We ran transition-state theory on r2SCAN+rVV10 on bis(tert-butylimido)bis(dimethylamido)molybdenum adsorbed on a full inhibitor layer of bis(dimethylamino)dimethylsilane (bound by SiMe2(NMe2)2 → SiC6H17N2* + ½ H2; 2.0 per nm²) on clean molybdenum (110) surface (1.54 nm² cell) (remark: not checked against measurements; with estimated vibrations) and found that its log10 of the rate constant of molecular desorption in s⁻¹ (150 °C) is 11.9.

We ran transition-state theory on optB88-vdW//r2SCAN+rVV10 on tetrakis(dimethylamido)hafnium adsorbed on a full inhibitor layer of methanesulfonic acid (bound by MeSO3H + NH2* → CH3SO3* + NH3; 3.4 per nm²), less one molecule per cell, on amorphous Si3N4 with surface densities of 4.3 NH2 and 4.3 NH per nm² (1.16 nm² cell) (remark: not checked against measurements; one patch of a glass that a learned potential made; the slab has a lower form; with estimated vibrations) and found that its log10 of the rate constant of molecular desorption in s⁻¹ (150 °C) is 11.3.

We ran transition-state theory on rev-vdW-DF2//r2SCAN+rVV10 on tetrakis(tert-butoxo)hafnium adsorbed on a full inhibitor layer of acetic acid (bound by AcOH + OH* → C2H3O2* + H2O; 3.4 per nm²), less one molecule per cell, on a-SiO2 with an OH site density of 4.1 sites/nm² (1.45 nm² cell) (remark: not checked against measurements; one patch of a glass that a learned potential made; the slab has a lower form; with estimated vibrations) and found that its log10 of the rate constant of molecular desorption in s⁻¹ (150 °C) is 12.6.

We ran transition-state theory on ωB97M-V//r2SCAN+rVV10 on Si2H6 adsorbed on Si(110), with one H on each top Si atom (1.25 nm² cell) (remark: not checked against measurements) and found that its log10 of the rate constant of molecular desorption in s⁻¹ (150 °C) is 12.5 and its log10 of the rate constant of molecular desorption in s⁻¹ (250 °C) is 13.0.

We ran transition-state theory on r2SCAN+rVV10 on tricarbonyl(trimethylenemethane)ruthenium adsorbed on a full inhibitor layer of methanethiol (bound by MeSH → CH3S* + ½ H2; 6.3 per nm²) on clean ruthenium (0001) surface (1.57 nm² cell) (remark: not checked against measurements; with estimated vibrations) and found that its log10 of the rate constant of molecular desorption in s⁻¹ (150 °C) is 12.2.

We ran transition-state theory on optB88-vdW//r2SCAN+rVV10 on tetrakis(dimethylamido)hafnium adsorbed on a full inhibitor layer of butylphosphonic acid (bound by BuPO3H2 → PC4H10O3* + ½ H2; 5.4 per nm²), less one molecule per cell, on clean copper (111) surface (1.48 nm² cell) (remark: not checked against measurements; the reference layer relaxed to a lower form; with estimated vibrations) and found that its log10 of the rate constant of molecular desorption in s⁻¹ (150 °C) is 11.6 and its log10 of the rate constant of molecular desorption in s⁻¹ (250 °C) is 13.0.

We ran transition-state theory on ωB97M-V//r2SCAN+rVV10 on tricarbonyl(trimethylenemethane)ruthenium adsorbed on a full inhibitor layer of 3-hexyne (bound by hexyne + H* → C6H11*; 3.0 per nm²) on hydroxylated monoclinic ZrO2(-111), with 4.5 bridging OH per nm² (1.33 nm² cell) (remark: not checked against measurements; with estimated vibrations) and found that its log10 of the rate constant of molecular desorption in s⁻¹ (150 °C) is 12.7.

When tetrakis(dimethylamido)hafnium adsorbed on a full inhibitor layer of trimethoxy(propyl)silane (bound by Si(nPr)(OMe)3 → SiC5H13O2* + CH3O*; 1.3 per nm²) on bare C54 TiSi2(001) surface (1.57 nm² cell) is calculated with transition-state theory on rev-vdW-DF2//r2SCAN+rVV10 (remark: not checked against measurements; the slab has a lower form; with estimated vibrations), the log10 of the rate constant of molecular desorption in s⁻¹ (150 °C) is 12.4.

We ran transition-state theory on ωB97M-V//r2SCAN+rVV10 on H2 adsorbed on a full inhibitor layer of butanethiol (bound by BuSH + OH* → C4H9S* + H2O; 3.3 per nm²) on a-HfO2 with an OH site density of 6.7 sites/nm² (1.19 nm² cell) (remark: r2SCAN+rVV10 missed its lab check on layers' densities and losses; one patch of a glass that a learned potential made) and found that its log10 of the rate constant of molecular desorption in s⁻¹ (350 °C) is 13.0 and its log10 of the rate constant of molecular desorption in s⁻¹ (450 °C) is 13.0.

When MoCl5 adsorbed on a full inhibitor layer of (dimethylamino)trimethylsilane (bound by SiMe3(NMe2) + H* → SiC3H9* + C2H7N; 3.9 per nm²) on amorphous Ta2O5 with 4.7 OH per nm² (1.27 nm² cell) is calculated with transition-state theory on HSE06-D3(BJ)//r2SCAN+rVV10 (remark: not checked against measurements; one patch of a glass that a learned potential made; the slab has a lower form; with estimated vibrations), the log10 of the rate constant of molecular desorption in s⁻¹ (250 °C) is 11.6 and the log10 of the rate constant of molecular desorption in s⁻¹ (400 °C) is 12.7.

We ran transition-state theory on r2SCAN+rVV10 on (1-ethyl-1,4-cyclohexadiene)(ethylbenzene)ruthenium adsorbed on a full inhibitor layer of pyridine (bound by pyridine → C5H4N* + ½ H2; 4.5 per nm²) on bare TiN(100) (1.78 nm² cell) (remark: not checked against measurements; its electronic state is in doubt; with estimated vibrations) and found that its log10 of the rate constant of molecular desorption in s⁻¹ (150 °C) is 12.6.

We ran transition-state theory on optB88-vdW//r2SCAN+rVV10 on dichlorobis(cyclopentadienyl)hafnium adsorbed on a full inhibitor layer of acetic acid (bound by AcOH → C2H3O2* + ½ H2; 7.4 per nm²), less one molecule per cell, on clean tungsten (110) surface (1.48 nm² cell) (remark: not checked against measurements; with estimated vibrations) and found that its log10 of the rate constant of molecular desorption in s⁻¹ (150 °C) is 12.3.

When butanethiol adsorbed on Ge(100)-(2×1) with two H per dimer, one on each dimer atom (1.28 nm² cell) is calculated with transition-state theory on HSE06-D3(BJ)//r2SCAN+rVV10 (remark: not checked against measurements), the log10 of the rate constant of molecular desorption in s⁻¹ (150 °C) is 11.6 and the log10 of the rate constant of molecular desorption in s⁻¹ (250 °C) is 12.6.

We ran transition-state theory on HSE06-D3(BJ)//r2SCAN+rVV10 on H2 adsorbed on amorphous TiO2 slab with a surface OH density of 4.1 nm⁻² after a single ligand exchange between Ru(EtCp)2 and O-H* giving O-Ru(EtCp)* and HEtCp (1.46 nm² cell) (remark: not checked against measurements; includes a rearrangement of the surface; one patch of a glass that a learned potential made; the adsorbed molecule has a nearly broken bond) and found that its log10 of the rate constant of molecular desorption in s⁻¹ (150 °C) is 11.5, its log10 of the rate constant of molecular desorption in s⁻¹ (250 °C) is 12.3 and its log10 of the rate constant of molecular desorption in s⁻¹ (350 °C) is 12.8.

When trimethylaluminium adsorbed on a full inhibitor layer of (dimethylamino)trimethylsilane (bound by SiMe3(NMe2) + H* → SiC3H9* + C2H7N; 2.7 per nm²) on amorphous Al2O3 with 7.2 OH per nm² (1.11 nm² cell) is calculated with transition-state theory on rev-vdW-DF2//r2SCAN+rVV10 (remark: not checked against measurements; one patch of a glass that a learned potential made; the slab has a lower form; with estimated vibrations), the log10 of the rate constant of molecular desorption in s⁻¹ (150 °C) is 12.2.